DFT results

ZnPtO3 (Cmmm); r2SCAN meta-GGA; electron band mass 0.59 m_0
MgRuGa (Amm2); PET-MAD-S 1.6 (machine-learned potential); GH 70.14 GPa; Hill Young's modulus EH 176.4 GPa; ν_VRH 0.257; polycrystalline longitudinal elastic wave velocity vl 5.413 km/s; aggregate shear-wave velocity VS 3.094 km/s; Debye temperature ΘD from the average sound velocity 417.5 K
Ti2ReSSe5 (Cm); vdW-DF; density of states within about 0.2 eV of the Fermi energy 0.851 states/eV per atom
FeGe₂F₆ (P-1); r²SCAN+rVV10; lattice constant a 5.013 Å; unit cell dimension b 5.042 Å; c lattice constant 5.738 Å; density ρ 3.921 g/cm³; mean nearest-neighbour distance 1.888 Å; min. Fe–1NN distance 2.031 Å
Ti4Pt5Pd (P4/mmm); r²SCAN+SOC; formation energy -0.8 eV per atom
Cs4ZnCdSb2H2 (Pm), +1% uniaxial strain along [001]; HSE06 hybrid DFT; calculated direct band gap 1.889 eV
Au₃NbSeTe₃ (R3m); r2SCAN meta-GGA; lowest zone-center optical phonon frequency (negative if imaginary) 34.74 cm^-1
Cs₆OSe₂ (P-3m1); MS2 (remark: doubtful: it includes the strain energy of another functional's geometry); formation energy -1.1 eV per atom
Ga2S2Te (R-3m); rev-vdW-DF2; formation energy -0.5 eV per atom
GdCoGe3 (Pmn21); r2SCAN meta-GGA (remark: without LO-TO splitting); maximum zone-center phonon frequency (no LO-TO splitting) 324 cm^-1
RaMgPH (P3m1); DFT (PBEsol); formation energy -0.7 eV per atom
CaLiSeF (P4/nmm); DFT (PBEsol); formation energy -2.5 eV per atom
Mn₂As₂O₇ (C2/m), no spin; HSE06 hybrid DFT; calculated band gap 0.3 eV
Pt (R-3m), +2% biaxial strain in the (0001) plane; HSE06 hybrid DFT; density of states within about 0.2 eV of the Fermi energy 1.333 states/eV per atom; mean Fermi velocity ⟨vF⟩ 4.681 10⁵ m/s; mean in-plane stress (negative in compression) 6.891 GPa
Ta4NbV3Fe4 (P2/m); PET-OMat-S (machine-learned potential); GH 65.30 GPa; Hill Young's modulus EH 175.8 GPa; ν_VRH 0.346; polycrystalline longitudinal elastic wave velocity vl 4.933 km/s; aggregate shear-wave velocity VS 2.391 km/s; Debye temperature ΘD from the average sound velocity 328.4 K
ScCr₂AlO₆ (R3); DFT (PBEsol); elastic stiffness constant C44 125.3 GPa; largest on-site spin moment 2.520 Bohr magnetons; ν_VRH 0.294; polycrystalline longitudinal elastic wave velocity vl 8.895 km/s; aggregate shear-wave velocity VS 4.802 km/s; Debye temperature ΘD from the average sound velocity 746.9 K
Hg3Zn2S5 (R3m), on the lattice of Hg3Zn2Se5; HSE06 hybrid DFT; calculated band gap 0.7 eV
Ga5Al3Se7S (P3m1); mTASK; mh* (harmonic average over directions) 3.086 m_0
Zr₄MoN₄ (I4/m); PET-OMAD-S (machine-learned potential); bulk modulus K 218 GPa
VBr2Cl (Ama2); HSE12; largest on-site spin moment 1.869 Bohr magnetons
YRhP (I4₁md); DFT-LDA (remark: doubtful: it includes the strain energy of another functional's geometry); formation energy -1.3 eV per atom
Pt2SiSn (Fdd2), on the lattice of Pt2GeSn; SOGGA; density of states within about 0.4 eV of the Fermi energy 0.387 states/eV per atom
CuInCr₄Se₈ (F-43m), spins tetrahedral; DFT (PBEsol); magnetic moment 0.0 Bohr magnetons per atom
KAgPtF6 (P312); r2SCAN meta-GGA; volume per atom 17 Å^3/atom
In₂Ga₂SSe₃ (Pm), -2.4% biaxial strain in the (001) plane; vdW-DF-C09; electron band mass 0.17 m_0
CSe2 (Pnma); BEEF-vdW; volume per atom 38 Å^3/atom
PdCoNi₂Ge₂ (P-6m2); DFT (PBEsol); formation energy -0.2 eV per atom
Zr₃TaGa₂ (P-3m1); r2SCAN meta-GGA; density ρ 8.615 g/cm³; mean nearest-neighbour distance 2.806 Å; lattice constant a 4.814 Å; c lattice constant 5.705 Å; mean distance between the gallium site and the 11 closest atoms 2.983 Å
RbNaIrF6 (P312); DFT-LDA; largest on-site spin moment 0.656 Bohr magnetons
ZnAl₂SnN₄ (I-42m); DFT (PBEsol); mh* (harmonic average over directions) 0.430 m_0; GH 88.83 GPa; Hill Young's modulus EH 227.9 GPa; elastic stiffness constant C11 239.5 GPa; elastic stiffness constant C12 142.0 GPa
Hf₂NbVO₈F₂ (Cm); DFT (PBEsol); volume per atom 17 Å^3/atom
Mo₈Pd (I4/mmm); EAM (force field); lowest zone-center optical phonon frequency (negative if imaginary) 125.2 cm^-1